Simulation summary

ordered Sc0.875Al0.125N (space group P2/m), As_N center (site 3 of 4), 1 in 16 by MACE-MPA-0 (machine-learned potential) → substitutional energy 4.45 eV
zinc-blende cadmium sulfide, Sc_Cd center, 1 in 16 by GGA-PBEsol (remark: doubtful) → substitutional energy -1.68 eV
BiAs3S6 (space group P21/m), Te_S center (site 1 of 6), 1 in 24 by r2SCAN+rVV10 (remark: doubtful: it includes the strain energy of another functional's geometry) → substitutional energy 0.22 eV
Ba3W2O9 (space group R-3m), Ca_Ba center (site 1 of 2), 1 in 12 by PET-OMAD-S+D3(BJ) (machine-learned potential) → substitutional energy 0.47 eV
NiWO4 (space group P2/c), Li substituting for Ni, 1 in 4 by optPBE-vdW (remark: not the ground state; doubtful: it includes the strain energy of another functional's geometry) → substitutional energy -2.02 eV
Nb2O5 (space group P-1), Sn substituting for Nb, 1 in 8 by r²SCAN → substitutional energy 6.15 eV
CaMg6Cu6 (space group C2/m), Zn substituting for Cu (site 2 of 2), 1 in 12 by DFT-LDA (remark: doubtful: it includes the strain energy of another functional's geometry) → substitutional energy -0.19 eV
Ga3AlAsSb3 (space group P1), Ge_Sb center (site 2 of 3), 1 in 12 by PET-MAD-S 1.6 (machine-learned potential) → substitutional energy 0.58 eV
PtAg3 (space group Pm-3m), Al_Ag center, 1 in 24 by r2SCAN+SOC (remark: doubtful: it includes the strain energy of another functional's geometry) → substitutional energy -1.67 eV
Mg2Ga (space group P63/mmc), In substituting for Mg, 1 in 36 by MACE-MPA-0 (machine-learned potential) → substitutional energy -0.04 eV
Y5Co2Si (space group Fmmm), La substituting for Y (5-fold site), 1 in 20 by PET-MAD-S 1.6 (machine-learned potential) → substitutional energy 0.16 eV
Cd6Se5Te (space group Pm), Zn_Cd center (site 5 of 6), 1 in 12 by HSE (remark: doubtful: it includes the strain energy of another functional's geometry) → substitutional energy -0.08 eV
YIr2Si2 (space group Cmme), Zr_Y center, 1 in 6 by PET-MAD-S 1.6 (machine-learned potential) → substitutional energy 0.75 eV
HfAgGe2 (space group P4/nmm), Si_Ge center (next to 4 Ge and 4 Hf), 1 in 16 by GGA-PBEsol → substitutional energy -0.03 eV
Y2Pd2In (space group P4/mbm), Ni substituting for Pd, 1 in 12 by PET-OMat-S (machine-learned potential) → substitutional energy 0.93 eV
Fr2AgGaF6 (space group Fm-3m), Pb_Ga center, 1 in 4 by r²SCAN (remark: doubtful) → substitutional energy 2.93 eV
ordered Sn0.125Ge0.125Si0.75 (space group Pmm2), In_Ge center, 1 in 4 by r²SCAN (remark: doubtful) → substitutional energy 0.96 eV
Ru3Pt2 (space group I4/mmm), Ga_Pt center, 1 in 10 by r²SCAN → substitutional energy -0.53 eV
Mg3Y4Ir (space group P4/mmm), Sc substituting for Y (14-fold site), 1 in 16 by r²SCAN → substitutional energy 0.13 eV
Co4Ga3Ge (space group P4/mmm), Ni substituting for Co (8-fold site), 1 in 16 by SevenNet-l3i5 (machine-learned potential) → substitutional energy -0.14 eV
Zr2PtGa2 (space group P4/mbm), V substituting for Zr, 1 in 12 by GGA-PBEsol → substitutional energy 1.66 eV
Hf6PtSe2 (space group P31m), S_Se center, 1 in 12 by GGA-PBEsol → substitutional energy -0.32 eV
kesterite Ag2ZnGeSe4, B_Ge center, 1 in 5 by vdW-DF-cx (remark: doubtful: it includes the strain energy of another functional's geometry) → substitutional energy 0.92 eV
V3B2 (space group P4/mbm), F_B center, 1 in 12 by PET-MAD-S 1.6 (machine-learned potential) → substitutional energy 0.80 eV